Q: What does one-shot HSE06 on r2SCAN+rVV10 orbitals and geometries give for a substrate-free Hf0.5Zr0.5O2 film with a thickness of 6 cation layers, cut parallel to the (100) plane of the polar Pca21 crystal ([001] polar axis, Hf and Zr on alternating atomic planes, H2O adsorbed on both surfaces at 2 per 26 Å² each) (remark: not checked against measurements; sensitive to the arrangement of H; the k-mesh can miss a band edge)?
A: The electron affinity χ of the positively poled surface, referenced to the bulk conduction band minimum is 1.13 eV and the electron affinity from the bulk CBM at the negative polar surface is 1.04 eV.

Q: What does r2SCAN-D4//rev-vdW-DF2 give for solid Si3O2Cl8 (SMILES Cl[Si](Cl)(Cl)O[Si](Cl)(Cl)O[Si](Cl)(Cl)Cl) (molecular crystal, space group Pnma, Z = 4) (remark: the same calculation in rev-vdW-DF2 missed its lab check on differences between like compounds; melting and decomposition are ignored; a very soft mode may overstate the entropy and pressure)?
A: The log10 vapour pressure (Pa) at 0 °C is 1.0, the log10 vapour pressure (Pa) at 25 °C is 2.3, the log10 vapour pressure (Pa) at 50 °C is 3.4, the log10 vapour pressure (Pa) at 100 °C is 5.1 and the temperature giving 1 Torr saturation vapor pressure over the solid is 295 K.

Q: What does rev-vdW-DF2//r2SCAN+rVV10 give for the removal of one surface atom as GaBr3(g) on GaN(0001), with OH on three in four of the top Ga atoms and H2O on the rest, after replacing 5.7 OH per nm² by Br (1.05 nm² cell) (remark: not checked against measurements; a rebuilt layer, which a real surface needn't reach; an upper bound; the polar slab has an unscreened field; the starting surface has a lower form)?
A: The energy required for removal at the least strongly held site found, any ligands being taken from the surface is 3.51 eV.

Q: What does r2SCAN ΔSCF on r2SCAN+rVV10 geometries give for a surface Ru atom (bonded to 9 Ru, and to C and Hf of the adsorbate; 0.1 Å above the adsorbate-free surface's top heavy atom) beside reacted HfCp2Me2 (split into C11H13Hf (on Ru) and CH3 (on Ru)) on bare Ru(0001) (coverage 0.99 per nm²) (remark: its lab check passed, but had no case like this; other products may be lower)?
A: The Ru 3d5/2 core-level binding energy relative to EF (calibrated against one experimental peak) is 279.76 eV, the Ru 3d5/2 CLS relative to the substrate component is -0.23 eV, the Ru 3d5/2 XPS shift due to initial-state effects, measured from the substrate's own peak is -0.28 eV and the final-state term of ΔEB(Ru 3d5/2) relative to the substrate peak is 0.05 eV.